Computed values

Compound  Case  Theory  Remark  Result
C-substituted GaP (F-43m, Ga-site dopant fraction 6.25%, dopant concentration 1.5×10²¹ cm⁻³)  neutral dopants arranged periodically, fixed undoped r2SCAN cell, without spin-orbit interaction  HSE06 on r2SCAN geometries  not checked against measurements; one dopant per cell can't show mixed charge states  number of free carriers per dopant in the host's bands 0.00
bulk SnO₂ (P42/mnm) in which Se substitutes for 3.12 mol% of the O (dopant density 1.7×10²¹ cm⁻³)  periodic array of neutral dopants, undoped r2SCAN lattice, site symmetry m, no SOC  HSE06 on r2SCAN geometries  not checked against measurements; another form is close in energy, and other methods may prefer it  number of free carriers per dopant in the host's bands 0.00
MgZnO2 (Pmc21) with Zr on 6.25% of the Zn sites (1.3×10²¹ cm⁻³)  ordered alloy, periodic array of neutral dopants, at the undoped r2SCAN lattice, no spin-orbit coupling  LAK on r2SCAN geometries  not checked against measurements; one dopant per cell can't show mixed charge states  number of free carriers per dopant in the host's bands 0.00
2H-MoSe₂:Si (P63/mmc, [Si] = 6.7×10²⁰ cm⁻³, 2.08% of Se sites)  layered bulk, periodic dopants (q = 0), undoped r2SCAN+rVV10 cell, w/o SOC  TASK on r2SCAN+rVV10 geometries  not checked against measurements; one dopant per cell can't show mixed charge states  number of free carriers per dopant in the host's bands 0.00
GaSb:O (F-43m, N_O = 2.7×10²⁰ cm⁻³, 1.56% of Sb sites)  dopants neutral and periodically arranged, cell fixed at undoped r2SCAN+rVV10, Wyckoff site symmetry 3m, no SOC  r²SCAN  not checked against measurements; another form is close in energy, and other methods may prefer it; one dopant per cell can't show mixed charge states  number of free carriers per dopant in the host's bands 0.00
Se-doped β-Ga₂O₃ (C2/m, 4.17% of Ga sites substituted, 1.6×10²¹ cm⁻³)  neutral impurity under periodic boundary conditions, site surrounded by 4 O, site-symmetry group m (C_s), cell held at the undoped r2SCAN lattice, without spin-orbit coupling  r²SCAN  not checked against measurements; another form is close in energy, and other methods may prefer it; one dopant per cell can't show mixed charge states  number of free carriers per dopant in the host's bands 0.00
As-substituted GaN (P63mc, N-site dopant fraction 2.78%, dopant concentration 1.2×10²¹ cm⁻³)  neutral dopants arranged periodically, fixed undoped r2SCAN cell, without spin-orbit interaction  HSE06 on r2SCAN geometries  not checked against measurements  number of free carriers per dopant in the host's bands 0.00; calculated band gap of the undoped host 3.199 eV; calculated gap between the doped cell's filled and empty bands (at the sampled k-points) 2.625 eV
Sn_Mg-doped MgZnO₂ (Pmc21) at 12.5% site fraction, 2.6×10²¹ Sn/cm³  ordered alloy, neutral dopants in a periodic supercell, undoped r2SCAN lattice parameters, without SOC  HSE06 on r2SCAN geometries  not checked against measurements; the host is distorted throughout the cell; one dopant per cell can't show mixed charge states  number of free carriers per dopant in the host's bands 0.00
Cd-doped 3C-SiC (F-43m, 7.6×10²⁰ cm⁻³, 1.56% of Si sites substituted)  neutral dopants arranged periodically, fixed undoped r2SCAN cell, without spin-orbit interaction  r²SCAN  not checked against measurements; one dopant per cell can't show mixed charge states  number of free carriers per dopant in the host's bands 0.00
O-substituted 2H-WSe₂ (P63/mmc, 6.25% of the Se sublattice, 2.0×10²¹ dopants/cm³)  layered bulk, periodic dopants (q = 0), undoped r2SCAN+rVV10 cell, w/o SOC  HSE06 on r2SCAN+rVV10 geometries  not checked against measurements  number of free carriers per dopant in the host's bands 0.00; calculated band gap of the undoped host 1.496 eV
O-substituted BP (F-43m, P-site dopant fraction 3.12%, dopant concentration 1.3×10²¹ cm⁻³)  regular array of uncharged dopant atoms, r2SCAN-optimized cell of the undoped host, site point group 3m, spin-orbit effects omitted  HSE06 on r2SCAN geometries  not checked against measurements; one dopant per cell can't show mixed charge states  number of free carriers per dopant in the host's bands 0.00
2H-MoS2 (P63/mmc) with Ge on 2.08% of the S sites (7.7×10²⁰ cm⁻³)  bulk layered crystal, periodic array of neutral dopants, at the undoped r2SCAN+rVV10 lattice, no spin-orbit coupling  r2SCAN on r2SCAN+rVV10 geometries  not checked against measurements; one dopant per cell can't show mixed charge states  number of free carriers per dopant in the host's bands 0.00
4H-SiC (space group P6₃mc) with 0.781% of the Si atoms replaced by N (3.8×10²⁰ cm⁻³)  periodic supercell, dopant charge state q = 0, k site next to 4 C, undoped r2SCAN cell parameters, site point group C_s, SOC not included  LAK on r2SCAN geometries  not checked against measurements; another form is close in energy, and other methods may prefer it; one dopant per cell can't show mixed charge states  number of free carriers per dopant in the host's bands 0.00
InAs (F-43m) with Sb on 6.25% of the As sites (1.1×10²¹ cm⁻³)  periodic array of neutral dopants, at the undoped r2SCAN+rVV10 lattice, no spin-orbit coupling  TASK on r2SCAN geometries  not checked against measurements  number of free carriers per dopant in the host's bands 0.00
MgZnO₂ (Pmc2₁) with 3.12% Sn on the Zn site, 6.6×10²⁰ Sn atoms/cm³  ordered alloy, neutral dopants in a periodic supercell, undoped r2SCAN lattice parameters, without SOC  TASK on r2SCAN geometries  not checked against measurements; one dopant per cell can't show mixed charge states  number of free carriers per dopant in the host's bands 0.00
R3m InGaZnO₄ with Y substituted for 6.25% of the In atoms (7.7×10²⁰ cm⁻³)  Ga and Zn on separate crystal planes, periodically arranged neutral dopants, cell fixed to the undoped r2SCAN one, spin-orbit interaction omitted  TASK on r2SCAN geometries  not checked against measurements  number of free carriers per dopant in the host's bands 0.00
2H-WS₂:Os (P63/mmc, [Os] = 7.7×10²⁰ cm⁻³, 4.17% of W sites)  bulk layered crystal, periodic neutral dopants, undoped r2SCAN+rVV10 lattice, site symmetry mm2, no SOC  HSE06 on r2SCAN+rVV10 geometries  not checked against measurements; one dopant per cell can't show mixed charge states  number of free carriers per dopant in the host's bands 0.00
SrTiO₃ in the cubic Pm-3m structure with 6.25% of the Ti atoms replaced by Si (1.0×10²¹ cm⁻³)  neutral dopants arranged periodically, fixed undoped r2SCAN cell, without spin-orbit interaction  LAK on r2SCAN geometries  not checked against measurements  number of free carriers per dopant in the host's bands 0.00
As-doped β-Ga₂O₃ (C2/m, 8.33% of Ga sites substituted, 3.2×10²¹ cm⁻³)  neutral impurity under periodic boundary conditions, site surrounded by 6 O, site-symmetry group m (C_s), cell held at the undoped r2SCAN lattice, without spin-orbit coupling  LAK on r2SCAN geometries  not checked against measurements; one dopant per cell can't show mixed charge states  number of free carriers per dopant in the host's bands 0.00
heavily Tl-doped 4H-SiC (P6_3mc) with 6.25% substitution on the Si sublattice (3.0×10²¹ cm⁻³)  periodic supercell, dopant charge state q = 0, h site next to 4 C, undoped r2SCAN cell parameters, site point group 3m, SOC not included  HSE06 on r2SCAN geometries  not checked against measurements; another form is close in energy, and other methods may prefer it; one dopant per cell can't show mixed charge states  number of free carriers per dopant in the host's bands 0.00
AlAs (F-43m) with O on 6.25% of the As sites (1.4×10²¹ cm⁻³)  periodic array of neutral dopants, at the undoped r2SCAN lattice, site symmetry 3m, no spin-orbit coupling  HSE06 on r2SCAN geometries  not checked against measurements; one dopant per cell can't show mixed charge states  number of free carriers per dopant in the host's bands 0.00
InAlP₂:C (P-4m2, [C] = 6.8×10²⁰ cm⁻³, 6.25% of Al sites)  chemically ordered alloy, neutral supercell dopants, host r2SCAN lattice constants, m site symmetry, SOC neglected  LAK on r2SCAN geometries  not checked against measurements; another form is close in energy, and other methods may prefer it; one dopant per cell can't show mixed charge states  number of free carriers per dopant in the host's bands 0.00
InP:As (F-43m, N_As = 3.1×10²⁰ cm⁻³, 1.56% of P sites)  ordered neutral dopants, r2SCAN+rVV10 lattice parameters of the pristine host, spin-orbit coupling neglected  r²SCAN  not checked against measurements  number of free carriers per dopant in the host's bands 0.00
R3m InGaZnO₄ with Tl substituted for 6.25% of the Ga atoms (7.7×10²⁰ cm⁻³)  Ga and Zn on separate crystal planes, periodically arranged neutral dopants, cell fixed to the undoped r2SCAN one, spin-orbit interaction omitted  LAK on r2SCAN geometries  not checked against measurements  number of free carriers per dopant in the host's bands 0.00